{"formula": "Al3Sc", "sg": "Pm-3m", "case": "Mg on Al's site", "xc": "r²SCAN", "remark": "not checked against measurements", "formation energy relative to the most stable Mg site in the extreme Al-rich limit, where a native defect has zero formation energy [eV]": 0.81, "formation energy relative to the most stable Mg site in the extreme Sc-rich limit, where a native defect has zero formation energy [eV]": 0.00, "relative formation energy of Mg (most stable site = 0) at chemical potentials midway between the two limits [eV]": 0.00}
{"formula": "CuAl", "sg": "C2/m", "case": "Mg on Al's site, the 2d Al site, cell with β = 125°", "xc": "RPBE", "remark": "not checked against measurements", "formation energy relative to the most stable Mg site in the extreme Cu-rich limit, where a native defect has zero formation energy [eV]": 0.20, "formation energy relative to the most stable Mg site in the extreme Al-rich limit, where a native defect has zero formation energy [eV]": 0.20, "relative formation energy of Mg (most stable site = 0) at chemical potentials midway between the two limits [eV]": 0.20}
{"formula": "CoSi2", "sg": "Fm-3m", "case": "Mg on Co's site", "xc": "RPBE", "remark": "not checked against measurements", "formation energy relative to the most stable Mg site in the extreme Co-rich limit, where a native defect has zero formation energy [eV]": 1.78, "formation energy relative to the most stable Mg site in the extreme Si-rich limit, where a native defect has zero formation energy [eV]": 0.51, "relative formation energy of Mg (most stable site = 0) at chemical potentials midway between the two limits [eV]": 1.10}